Compound; Space group; Functional; Remark; Result
β-molybdenum diboride; #166; rev-vdW-DF2; not checked against measurements; heat of formation at 298 K from harmonic phonons -0.453 eV/atom
Co2Al9 intermetallic; #14; optB88-vdW//rev-vdW-DF2; -; heat of formation at 298 K from harmonic phonons -0.349 eV/atom
Mo2C; Pbcn; optB88-vdW//rev-vdW-DF2; not checked against measurements; heat of formation at 298 K from harmonic phonons -0.167 eV/atom
HfCl4; P2/c; rev-vdW-DF2; "not checked against measurements; has imaginary modes"; enthalpy of formation at 298 K from solid Hf and Cl2 gas at 1 bar (harmonic approximation) -1.974 eV/atom
rhombohedral boron carbide; -; rev-vdW-DF2; not checked against measurements; heat of formation at 298 K from harmonic phonons -0.047 eV/atom
Pd8Al21 intermetallic; #88; optB88-vdW//rev-vdW-DF2; counts from a falsely ferromagnetic state of an element; heat of formation at 298 K from harmonic phonons -0.561 eV/atom
Zr3O; R-3c; r2SCAN+rVV10//rev-vdW-DF2; not checked against measurements; enthalpy of formation at 298 K from solid Zr and O2 gas at 1 bar (harmonic approximation) -1.566 eV/atom
Nb7P4; C2/m; rev-vdW-DF2; not checked against measurements; enthalpy of formation at 298 K from solid Nb and black phosphorus (harmonic approximation) -0.897 eV/atom
monoclinic Nb12O29; -; optB88-vdW//rev-vdW-DF2; "not checked against measurements; has imaginary modes; open d shells are described poorly without a U"; enthalpy of formation at 298 K from solid Nb and O2 gas at 1 bar (harmonic approximation) -2.877 eV/atom
β1-ZnNi; -; rev-vdW-DF2; not checked against measurements; heat of formation at 298 K from harmonic phonons -0.260 eV/atom
palladium phosphide Pd7P3; #148; RPBE//rev-vdW-DF2; "not checked against measurements; counts from a falsely ferromagnetic state of an element"; enthalpy of formation at 298 K from solid Pd and black phosphorus (harmonic approximation) -0.477 eV/atom
CrB-type scandium monosilicide; -; rev-vdW-DF2; -; heat of formation at 298 K from harmonic phonons -0.852 eV/atom
fcc vanadium dihydride; -; rev-vdW-DF2; not checked against measurements; enthalpy of formation at 298 K from solid V and H2 gas at 1 bar (harmonic approximation) -0.177 eV/atom
D023 ZrAl3; I4/mmm; RPBE//rev-vdW-DF2; -; heat of formation at 298 K from harmonic phonons -0.478 eV/atom
molybdenum pentachloride; #2; optB88-vdW//rev-vdW-DF2; "not checked against measurements; has imaginary modes; open d shells are described poorly without a U"; enthalpy of formation at 298 K from solid Mo and Cl2 gas at 1 bar (harmonic approximation) -1.059 eV/atom
rock-salt VN; Fm-3m; RPBE//rev-vdW-DF2; "not checked against measurements; has imaginary modes"; enthalpy of formation at 298 K from solid V and N2 gas at 1 bar (harmonic approximation) -0.788 eV/atom